{"compound": "glassy InGaZnO4", "system": "O atom (neighbours Ga at 1.85 Å (which has 4 O), Zn at 2.10 Å (4 O), Zn at 2.14 Å (5 O), In at 2.22 Å (4 O); 2.32 Å from the defect) at an O vacancy (charge 0; the missing O was bonded to 2 In, 1 Ga and 1 Zn; nearest metals In at 2.0 Å, In at 2.1 Å, Ga at 2.4 Å, Zn at 2.4 Å and In at 3.2 Å), broadened by 1 eV, energy scale aligned to the experimental peak of ZnO", "method": "LAK with a full core hole on r2SCAN geometries", "remark": "not checked against measurements; a learned potential made the glass", "absolute height of the 1st of 3 peaks in the oxygen K-edge absorption spectrum [Mb]": 1.63, "oxygen K-edge photoabsorption cross section at peak 2 of 3 [Mb]": 0.49, "σ_abs at the 3rd of 3 O K-edge peaks [Mb]": 0.49}
{"compound": "amorphous multicomponent oxide with In, Ga and Zn cations in a mole ratio of 2:1:1", "system": "O atom (neighbours Zn at 1.88 Å (which has 4 O), In at 2.15 Å (5 O), In at 2.19 Å (5 O)), pristine, quenched model 4, 1 eV broadening, energies calibrated against the measured ZnO peak", "method": "LAK with a full core hole on r2SCAN geometries", "remark": "not checked against measurements; a learned potential made the glass", "absolute height of the 1st of 4 peaks in the oxygen K-edge absorption spectrum [Mb]": 1.08, "oxygen K-edge photoabsorption cross section at peak 2 of 4 [Mb]": 0.65, "σ_abs at the 3rd of 4 O K-edge peaks [Mb]": 0.50, "O K-edge XAS intensity at the top of peak 4 of 4 (as a cross section) [Mb]": 0.40}
{"compound": "a-In-Ga-O (cation ratio In:Ga = 1:1)", "system": "O atom (of a hydroxyl; neighbours Ga at 1.92 Å (which has 5 O), In at 2.21 Å (6 O), In at 2.52 Å (6 O); H at 0.969 Å; 0.97 Å from the defect) at interstitial H (charge +1; as a hydroxyl; nearest metals Ga at 2.4 Å, In at 2.6 Å, Ga at 2.9 Å, In at 3.0 Å and In at 3.2 Å), broadened by 1 eV, energy scale aligned to the experimental peak of ZnO", "method": "LAK with a full core hole on r2SCAN geometries", "remark": "not checked against measurements; a learned potential made the glass", "absolute height of the 1st of 2 peaks in the oxygen K-edge absorption spectrum [Mb]": 1.38, "oxygen K-edge photoabsorption cross section at peak 2 of 2 [Mb]": 0.90}
{"compound": "glassy In2O3", "system": "O atom (neighbours In at 2.07 Å (which has 5 O), In at 2.08 Å (6 O), In at 2.14 Å (6 O)), pristine, quenched model 2, 1 eV broadening, energies calibrated against the measured ZnO peak", "method": "r2SCAN with half a core hole", "remark": "not checked against measurements; a learned potential made the glass", "absolute height of the 1st of 2 peaks in the oxygen K-edge absorption spectrum [Mb]": 0.84, "oxygen K-edge photoabsorption cross section at peak 2 of 2 [Mb]": 1.22}
{"compound": "amorphous multicomponent oxide with In, Ga and Zn cations in a mole ratio of 1:3:6", "system": "O atom (of a hydroxyl; neighbours Zn at 1.97 Å (which has 4 O), In at 2.15 Å (5 O); H at 0.970 Å; 0.97 Å from the defect) at interstitial H (charge +1; as a hydroxyl; nearest metals Zn at 2.5 Å, In at 2.5 Å, Zn at 2.8 Å, In at 2.8 Å and Zn at 2.8 Å), broadened by 1 eV, energy scale aligned to the experimental peak of ZnO", "method": "LAK with a full core hole on r2SCAN geometries", "remark": "not checked against measurements; a learned potential made the glass", "absolute height of the 1st of 2 peaks in the oxygen K-edge absorption spectrum [Mb]": 0.84, "oxygen K-edge photoabsorption cross section at peak 2 of 2 [Mb]": 1.50}
{"compound": "amorphous In-Ga-Zn oxide (In:Ga:Zn = 1:1:4)", "system": "O atom (neighbours Ga at 1.79 Å (which has 4 O), Zn at 1.93 Å (4 O), Zn at 1.94 Å (4 O); 3.59 Å from the defect) at an O vacancy (charge +2; the missing O was bonded to 1 In, 1 Ga and 2 Zn; nearest metals Ga at 2.0 Å, Zn at 2.1 Å, Zn at 2.6 Å, In at 2.7 Å and Zn at 3.2 Å), 1 eV broadening, energy scale calibrated to ZnO's measured peak", "method": "r2SCAN with half a core hole", "remark": "not checked against measurements; a learned potential made the glass; includes a lasting rearrangement of the glass", "absolute height of the 1st of 2 peaks in the oxygen K-edge absorption spectrum [Mb]": 0.59, "oxygen K-edge photoabsorption cross section at peak 2 of 2 [Mb]": 1.41}
{"compound": "amorphous In-Ga-Zn oxide (In:Ga:Zn = 2:1:2)", "system": "O atom (neighbours Ga at 1.84 Å (which has 4 O), Ga at 1.90 Å (5 O), Zn at 1.96 Å (5 O)), defect-free, quenched sample 3, 1 eV broadening, energy scale calibrated to ZnO's measured peak", "method": "r2SCAN with a full core hole", "remark": "not checked against measurements; a learned potential made the glass", "absolute height of the 1st of 3 peaks in the oxygen K-edge absorption spectrum [Mb]": 1.36, "oxygen K-edge photoabsorption cross section at peak 2 of 3 [Mb]": 0.96, "σ_abs at the 3rd of 3 O K-edge peaks [Mb]": 0.45}
{"compound": "amorphous multicomponent oxide with In, Ga and Zn cations in a mole ratio of 3:1:1", "system": "O atom (neighbours Ga at 1.85 Å (which has 4 O), In at 2.09 Å (6 O), In at 2.10 Å (6 O)), pristine, quenched model 1, 1 eV broadening, energies calibrated against the measured ZnO peak", "method": "r2SCAN with half a core hole", "remark": "not checked against measurements; a learned potential made the glass", "absolute height of the 1st of 2 peaks in the oxygen K-edge absorption spectrum [Mb]": 0.87, "oxygen K-edge photoabsorption cross section at peak 2 of 2 [Mb]": 1.31}
{"compound": "amorphous multicomponent oxide with In, Ga and Zn cations in a mole ratio of 5:1:6", "system": "O atom (neighbours Zn at 1.92 Å (which has 4 O), Zn at 1.99 Å (4 O), Zn at 2.13 Å (5 O), In at 2.18 Å (6 O)), pristine, quenched model 2, 1 eV broadening, energies calibrated against the measured ZnO peak", "method": "r2SCAN with a full core hole", "remark": "not checked against measurements; a learned potential made the glass", "absolute height of the 1st of 3 peaks in the oxygen K-edge absorption spectrum [Mb]": 1.34, "oxygen K-edge photoabsorption cross section at peak 2 of 3 [Mb]": 0.72, "σ_abs at the 3rd of 3 O K-edge peaks [Mb]": 0.59}
{"compound": "a-In-Zn-O (cation ratio In:Zn = 1:1)", "system": "O atom (neighbours Zn at 1.93 Å (which has 4 O), Zn at 1.97 Å (3 O), In at 2.18 Å (5 O), In at 2.34 Å (5 O); 2.77 Å from the defect) at an O vacancy (charge 0; the missing O was bonded to 2 In and 1 Zn; nearest metals Zn at 1.7 Å, In at 1.7 Å, In at 2.1 Å, In at 3.2 Å and In at 3.4 Å), broadened by 1 eV, energy scale aligned to the experimental peak of ZnO", "method": "r2SCAN with a full core hole", "remark": "not checked against measurements; a learned potential made the glass", "absolute height of the 1st of 4 peaks in the oxygen K-edge absorption spectrum [Mb]": 0.90, "oxygen K-edge photoabsorption cross section at peak 2 of 4 [Mb]": 0.70, "σ_abs at the 3rd of 4 O K-edge peaks [Mb]": 0.82, "O K-edge XAS intensity at the top of peak 4 of 4 (as a cross section) [Mb]": 0.52}
{"compound": "amorphous multicomponent oxide with In, Ga and Zn cations in a mole ratio of 4:2:3", "system": "O atom (neighbours Zn at 2.00 Å (which has 5 O), In at 2.10 Å (4 O), In at 2.30 Å (5 O), In at 2.31 Å (5 O); 2.6 Å from the defect) at an O vacancy (charge 0; the missing O was bonded to 1 In, 1 Ga and 1 Zn; nearest metals Ga at 1.6 Å, Zn at 1.7 Å, In at 2.3 Å, In at 3.0 Å and Zn at 3.1 Å), broadened by 1 eV, energy scale aligned to the experimental peak of ZnO", "method": "LAK with a full core hole on r2SCAN geometries", "remark": "not checked against measurements; a learned potential made the glass", "absolute height of the 1st of 3 peaks in the oxygen K-edge absorption spectrum [Mb]": 1.16, "oxygen K-edge photoabsorption cross section at peak 2 of 3 [Mb]": 0.67, "σ_abs at the 3rd of 3 O K-edge peaks [Mb]": 0.45}
{"compound": "a-In-Ga-O (cation ratio In:Ga = 3:1)", "system": "O atom (neighbours In at 2.14 Å (which has 6 O), In at 2.19 Å (6 O), In at 2.19 Å (6 O), In at 2.35 Å (6 O)), pristine, quenched model 4, 1 eV broadening, energies calibrated against the measured ZnO peak", "method": "r2SCAN with a full core hole", "remark": "not checked against measurements; a learned potential made the glass", "absolute height of the 1st of 3 peaks in the oxygen K-edge absorption spectrum [Mb]": 1.08, "oxygen K-edge photoabsorption cross section at peak 2 of 3 [Mb]": 0.74, "σ_abs at the 3rd of 3 O K-edge peaks [Mb]": 0.91}
{"compound": "amorphous multicomponent oxide with In, Ga and Zn cations in a mole ratio of 3:1:2", "system": "O atom (neighbours Ga at 1.91 Å (which has 4 O), Zn at 2.00 Å (4 O), Zn at 2.07 Å (4 O), In at 2.27 Å (5 O)), quench 3, defect-free, rearranged to lower energy, 1 eV broadening, energies calibrated to expt. ZnO peak", "method": "r2SCAN with a full core hole", "remark": "not checked against measurements; a learned potential made the glass", "absolute height of the 1st of 3 peaks in the oxygen K-edge absorption spectrum [Mb]": 1.10, "oxygen K-edge photoabsorption cross section at peak 2 of 3 [Mb]": 1.05, "σ_abs at the 3rd of 3 O K-edge peaks [Mb]": 0.53}
{"compound": "amorphous multicomponent oxide with In, Ga and Zn cations in a mole ratio of 2:2:1", "system": "O atom (of a hydroxyl; neighbours Ga at 1.83 Å (which has 4 O), In at 2.16 Å (6 O); H at 1.004 Å; 1.0 Å from the defect) at interstitial H (charge +1; as a hydroxyl; nearest metals Ga at 2.3 Å, Ga at 2.5 Å, Ga at 2.6 Å, In at 2.7 Å and In at 3.5 Å), broadened by 1 eV, energy scale aligned to the experimental peak of ZnO", "method": "r2SCAN with half a core hole", "remark": "not checked against measurements; a learned potential made the glass; includes a lasting rearrangement of the glass", "absolute height of the 1st of 4 peaks in the oxygen K-edge absorption spectrum [Mb]": 0.72, "oxygen K-edge photoabsorption cross section at peak 2 of 4 [Mb]": 1.17, "σ_abs at the 3rd of 4 O K-edge peaks [Mb]": 1.39, "O K-edge XAS intensity at the top of peak 4 of 4 (as a cross section) [Mb]": 0.57}
{"compound": "amorphous multicomponent oxide with In, Ga and Zn cations in a mole ratio of 1:3:2", "system": "O atom (neighbours Ga at 1.81 Å (which has 4 O), Zn at 1.96 Å (4 O), In at 2.11 Å (5 O)), pristine, quenched model 2, 1 eV broadening, energies calibrated against the measured ZnO peak", "method": "r2SCAN with a full core hole", "remark": "not checked against measurements; a learned potential made the glass", "absolute height of the 1st of 3 peaks in the oxygen K-edge absorption spectrum [Mb]": 0.77, "oxygen K-edge photoabsorption cross section at peak 2 of 3 [Mb]": 0.81, "σ_abs at the 3rd of 3 O K-edge peaks [Mb]": 0.95}
{"compound": "a-In-Zn-O (cation ratio In:Zn = 1:3)", "system": "O atom (neighbours In at 2.05 Å (which has 4 O), Zn at 2.12 Å (4 O), Zn at 2.14 Å (5 O), Zn at 2.19 Å (5 O); 2.74 Å from the defect) at an O vacancy (charge 0; the missing O was bonded to 1 In and 3 Zn; nearest metals In at 1.7 Å, Zn at 1.8 Å, Zn at 1.9 Å, Zn at 2.3 Å and Zn at 3.4 Å), broadened by 1 eV, energy scale aligned to the experimental peak of ZnO", "method": "r2SCAN with half a core hole", "remark": "not checked against measurements; a learned potential made the glass", "absolute height of the 1st of 2 peaks in the oxygen K-edge absorption spectrum [Mb]": 0.99, "oxygen K-edge photoabsorption cross section at peak 2 of 2 [Mb]": 0.93}
{"compound": "amorphous multicomponent oxide with In, Ga and Zn cations in a mole ratio of 4:1:1", "system": "mean spectrum of 8 random O atoms, pristine, quenched model 1, 1 eV broadening, energies calibrated against the measured ZnO peak", "method": "LAK with a full core hole on r2SCAN geometries", "remark": "not checked against measurements; a learned potential made the glass", "absolute height of the 1st of 2 peaks in the oxygen K-edge absorption spectrum [Mb]": 0.91, "oxygen K-edge photoabsorption cross section at peak 2 of 2 [Mb]": 0.70}
{"compound": "amorphous In-Ga-Zn oxide (In:Ga:Zn = 1:2:1)", "system": "O atom (neighbours Ga at 1.83 Å (which has 4 O), Zn at 1.96 Å (5 O), In at 2.14 Å (5 O)), defect-free, quenched sample 3, 1 eV broadening, energy scale calibrated to ZnO's measured peak", "method": "r2SCAN with a full core hole", "remark": "not checked against measurements; a learned potential made the glass", "absolute height of the 1st of 4 peaks in the oxygen K-edge absorption spectrum [Mb]": 1.03, "oxygen K-edge photoabsorption cross section at peak 2 of 4 [Mb]": 0.94, "σ_abs at the 3rd of 4 O K-edge peaks [Mb]": 0.75, "O K-edge XAS intensity at the top of peak 4 of 4 (as a cross section) [Mb]": 0.44}